DFT results

K2YScTe8 (space group P422); PET-OMat-S (machine-learned potential); formation energy from the elements -0.89 eV per atom
TaAu₂Cu, slab model of the (110) surface, about 8 Å thick, with palladium in place of the outermost gold; HISS+SOC; work function Φ 4.27 eV
rhombohedral In₅Al₃P₇As (space group R3m), silicon replacing phosphorus (site 6 of 7), 1 of 28 replaced; PET-OMat-S (machine-learned potential); substitution energy 1.51 eV
cubic thallium chloride (110) surface (space group Fm3̄m), 11.2 Å thick film; DFT-LDA (remark: doubtful: it includes the strain energy of another functional's geometry); surface energy σ 0.26 J m-2